Simulation summary

ZnCl/Cu(111) by rev-vdW-DF2 => sum of net atomic Bader charges over the adsorbate 0.02 e, work function shift on adsorption at 1 adsorbate per 0.9 nm² 0.93 eV, highest harmonic wavenumber of the adsorbate 402 cm-1
EtSH adsorbed on bare α-quartz SiO2(0001), closed by siloxane bridges, coverage 0.70 per nm², intact by r²SCAN+rVV10 => adsorbate charge state from Bader charge analysis (net charge, electron gain negative) 0.02 e, vacuum level shift upon adsorption 0.12 eV
hexafluoroacetylacetone (enol) adsorbed on bare Si(100), with buckled dimers (p(2×2)), coverage 0.85 per nm², intact by r²SCAN+rVV10 => adsorbate charge state from Bader charge analysis (net charge, electron gain negative) -1.61 e, vacuum level shift upon adsorption 0.03 eV
NH$_2$ on Si$_{0.5}$Ge$_{0.5}$(100) with Si–OH and Ge–H on every dimer, arranged on alternate sides of the row, coverage 0.82 per nm², intact by r²SCAN+rVV10 (remark: one random arrangement of the alloy; at best metastable, as a reacted form is lower in r2SCAN+rVV10; a bond of the surface opens) => adsorbate charge state from Bader charge analysis (net charge, electron gain negative) -0.79 e, vacuum level shift upon adsorption -0.15 eV, absolute Hirshfeld spin moment of the adsorbate 0.07 Bohr magnetons